## InAlO3 (P63/mmc), interstitial O
r2SCAN with HSE06 band edges results
remark: further charges may be stable
transition level above valence band (0/-1): 2.61 eV
transition level below conduction band (0/-1): 1.44 eV
transition level above valence band (-1/-2): 2.65 eV
transition level below conduction band (-1/-2): 1.40 eV

## calcium indate (Fd-3m, cubic), substitutional Ni on the In site (Ni<sub>In</sub>)
r2SCAN with HSE06 band edges results
transition level above valence band (+1/0): 1.84 eV
transition level below conduction band (+1/0): 1.72 eV
transition level above valence band (0/-1): 2.32 eV
transition level below conduction band (0/-1): 1.24 eV

## In<sub>2</sub>Se<sub>2</sub>S (I4<sub>1</sub>md, tetragonal), substitutional N on the Se site (N<sub>Se</sub>)
r2SCAN+rVV10 with HSE06 band edges results
transition level above valence band (+1/0): 0.54 eV
transition level below conduction band (+1/0): 1.81 eV
transition level above valence band (0/-1): 1.18 eV
transition level below conduction band (0/-1): 1.18 eV

## wurtzite aluminum nitride (P6<sub>3</sub>mc, hexagonal), Ag interstitial (Ag<sub>i</sub>)
r2SCAN with HSE06 band edges results
transition level above valence band (0/-1): 4.88 eV
transition level below conduction band (0/-1): 0.72 eV

## low-barium disilicate, substitutional F on the O site (F<sub>O</sub>), 8d site (0.09, 0.04, 0.76)
DFT-HSE06 results
transition level above valence band (+1/-1): 5.08 eV
transition level below conduction band (+1/-1): 1.52 eV

## Al<sub>7</sub>BN<sub>8</sub> (Cm, monoclinic), substitutional Sb on the Al site (Sb<sub>Al</sub>), on the 4b lattice site at 0.34, 0.24, 0.17
DFT-HSE06 results
transition level above valence band (+2/+1): 2.73 eV
transition level below conduction band (+2/+1): 2.32 eV
transition level above valence band (+1/0): 2.80 eV
transition level below conduction band (+1/0): 2.26 eV
transition level above valence band (0/-2): 4.44 eV
transition level below conduction band (0/-2): 0.62 eV

## monoclinic hafnium oxide (P2<sub>1</sub>/c, monoclinic), substitutional Sc on the Hf site adjacent to substitutional Ti on the Hf site (Sc<sub>Hf</sub>–Ti<sub>Hf</sub>)
DFT-HSE06 results
transition level above valence band (0/-1): 0.52 eV
transition level below conduction band (0/-1): 5.16 eV
transition level above valence band (-1/-2): 4.03 eV
transition level below conduction band (-1/-2): 1.66 eV
transition level above valence band (-2/-3): 5.47 eV
transition level below conduction band (-2/-3): 0.22 eV

## α-alumina, Al vacancy (V<sub>Al</sub>)
PBE0 results
remark: v_Al(+3) can rearrange into a lower defect; the host may rearrange around v_Al(+3); v_Al(+2) can rearrange into a lower defect; the host may rearrange around v_Al(+2); v_Al can rearrange into a lower defect
transition level above valence band (+3/+2): 0.39 eV

## anatase titanium dioxide (I4<sub>1</sub>/amd, tetragonal), substitutional La on the Ti site (La<sub>Ti</sub>)
r2SCAN with HSE06 band edges results
transition level above valence band (0/-1): 1.07 eV
transition level below conduction band (0/-1): 2.57 eV

## calcium metagermanate perovskite (Pnma, orthorhombic), substitutional La on the Ca site (La<sub>Ca</sub>)
r2SCAN with HSE06 band edges results
transition level above valence band (+1/0): 3.86 eV
transition level below conduction band (+1/0): 0.02 eV

## α-quartz silica, substitutional C on the O site adjacent to substitutional Hf on the Si site (C<sub>O</sub>–Hf<sub>Si</sub>)
PBE0 results
remark: C_O–Hf_Si(+2) may not be converged; C_O–Hf_Si(+1) may not be converged; the host may rearrange around C_O–Hf_Si(+1); the host may rearrange around C_O–Hf_Si(+2)
transition level above valence band (+2/+1): 2.85 eV

## CaCu<sub>2</sub>S<sub>2</sub> (P-3m1, trigonal), Cu-on-Ca antisite (Cu<sub>Ca</sub>)
DD-RSH-CAM results
transition level above valence band (0/-1): 0.07 eV
transition level below conduction band (0/-1): 2.89 eV